Task: estimate the PET-OMAD-S (machine-learned potential) result for Ta3WC4 (Pm-3m) (remark: doubtful: the cell and its end members may not have kept one structure).
Answer: mixing energy relative to TaC and WC in the Fm-3m structure 4.741 meV/atom